Formula, System, Functional, Remark, Transition-state energy referenced to the reactants at infinite separation [eV], Reaction barrier from the adsorbed state [eV], "Shift of the transition-state energy by the inhibitor, inhibited less uninhibited surface, each at its best site [eV]"
"methylated amorphous SiO2 (a model of SiOCH), with 2.8 Si-CH3 and 1.4 OH per nm²", "reaction Ru(tmm)(CO)3 → Ru(tmm)(CO)2* + CO (Ru(tmm)(CO)3 = tricarbonyl(trimethylenemethane)ruthenium) at a full inhibitor layer of butyltrihydroxysilane (bound by Si(nBu)(OH)3 → SiC4H11O3* + H*; 2.8 per nm²), 1.45 nm² cell", r²SCAN+rVV10, "not checked against measurements; a surface atom is drawn up, over an unknown barrier; an unconfirmed saddle; one patch of a glass that a learned potential made; the slab may have a lower form", 1.54, 2.16, 0.34